Computed values

[GGA-PBEsol] lutetium-doped zinc blende GaN, 50 at.% on the cation sublattice, 0 GPa, Ga24Lu24N48 quasirandom supercell, single configuration (remark: not checked against measurements): relative energy (wurtzite phase = 0) = 100.1 meV per formula unit
[optB88-vdW//rev-vdW-DF2] the reaction Ru(C6H6)(chd)(g) + AlCl3(g) + 1/2 H2(g) → RuAl(s) + 2 C6H6(g) + 3 HCl(g), chd: 1,3-cyclohexadiene (remark: this method missed its lab check, putting depositions too far uphill): ΔE_elec of reaction = 0.81 eV, reaction free energy ΔG(T = 200 °C, p_i = 1 bar for each gas) = -1.02 eV, reaction free energy ΔG(T = 300 °C, p_i = 1 bar for each gas) = -1.36 eV, reaction free energy ΔG(T = 400 °C, p_i = 1 bar for each gas) = -1.70 eV
[ωB97M-V//ωB97X-D3(BJ)] gas-phase dissociation LaMeCl2⁺ → LaMeCl⁺ + Cl (remark: not checked against measurements): reaction energy for dissociation at 0 K = 2.75 eV
[HSE] ZnInGaO4 (space group R3m), K on In's site: shortest K–O separation, defect charge 0 = 2.38 angstrom, off-center displacement of K (charge state 0) = 0.29 angstrom, shortest K–O separation, defect charge -1 = 2.47 angstrom, off-center displacement of K (charge state -1) = 0.20 angstrom, shortest K–O separation, defect charge -2 = 2.48 angstrom, off-center displacement of K (charge state -2) = 0.07 angstrom
[CCSD(T)//ωB97X-D3(BJ)] TiF4 + CH3CH(CH3)OH → Ti(CH3CH(CH3)O)F3 + HF (protonolysis, gas phase) (remark: the same calculation in ωB97M-V missed its lab check on activation energies; the saddle lies below the separated products; its basis overbinds saddles with such heavy atoms, so the barrier is probably too low): enthalpy of the singlet transition state relative to the separated reactants at 298 K = 3.7 kJ/mol
[B2GP-PLYP-D3(BJ)//ωB97X-D3(BJ)] dissociative electron attachment to gas-phase HfCl(OH)2 producing HfCl(OH)⁻ and OH (remark: not checked against measurements): minimum energy thermochemically required for the reaction at 0 K = 4.82 eV
[harmonic transition-state theory on rev-vdW-DF2] the reaction AlI3* → AlI2* + I* on Al/Ir-terminated IrAl(110) (remark: this method missed its lab check on barriers; it probably has a faster way to split): log10 of the forward rate constant in s⁻¹ at 200 °C = 12.1, log10 of the forward rate constant in s⁻¹ at 300 °C = 12.1, log10 of the forward rate constant in s⁻¹ at 400 °C = 12.1, lg(k_rev/s⁻¹) at 300 °C, site-normalised, unit coverages = 11.7, log10 γ at 300 °C, γ = reaction probability per gas-surface collision = 0.0
[r²SCAN] GaN (space group P63mc), V_N at the I_1 basal-plane stacking fault on (0001), in the q = +1 charge state (remark: not checked against measurements): dopant segregation energy at the site closest to the fault plane, taken from the side of the polar fault with the lower dopant energy, negative values meaning segregation is favored = 0.035 eV, minimum segregation energy over sites near the planar fault, for the side of the polar fault on which the defect has the lower energy, negative if bound to the fault = -0.001 eV